Simulation summary

fluorinated anatase TiO2(101) surface bearing 10.3 F per nm², reaction Ti* + F* + HCl(g) → TiCl* + HF(g) at a top Ti atom (originally bonded to 4 O and 2 F), 1.16 nm² cell by r2SCAN+rVV10 (remark: not checked against measurements) → reaction energy of the ligand's uptake 0.21 eV
beta-ZrF4 (100), reaction Zr* + F* + Hhfac(g) → Zr(hfac)* + HF(g) at a top Zr atom (originally bonded to 6 F), 1.54 nm² cell by ωB97M-V//r2SCAN+rVV10 (remark: not checked against measurements) → reaction energy of the ligand's uptake -0.74 eV
fivefold site of ScF3(100), reaction Sc(CH3)2* + F* + CH4(g) → Sc(CH3)3* + HF(g) at a top Sc atom (originally bonded to 5 F), 1.62 nm² cell by r2SCAN+rVV10 (remark: not checked against measurements) → reaction energy of the ligand's uptake 2.81 eV
bare CoO(100), reaction Co(acac)* + Hacac(g) → Co(acac)2* + H* (on O) at a top Co atom (originally bonded to 5 O), 1.42 nm² cell by rev-vdW-DF2//r2SCAN+rVV10 (remark: not checked against measurements; its electronic state is in doubt) → reaction energy of the ligand's uptake -1.45 eV